Calculated properties

With DFT (r2SCAN), we obtain for the (31-41) twin boundary in hcp Ti (remark: may depend on the cell's size) a closest Ti-Ti approach of 2.55 angstrom.